Simulation summary

* Si in Fd$\bar{3}$m, Ir substituting for Si at the Lomer dislocation, Burgers vector 1/2⟨110⟩, line along ⟨110⟩, glide plane (001), core structure: 5/7 ring, one defect per 15.4 Å of line: r²SCAN (remark: the crystal between the cell's cores is strongly sheared) distance from Ir to its nearest atom (at the core, charge -1) 2.24 Å, Löwdin charge of Ir (at the core, charge -1) 0.15 e, distance of its best site from the core's centre (charge -1) 4.7 Å, excess Voronoi volume of its best site in the clean core (charge -1) 1.9 %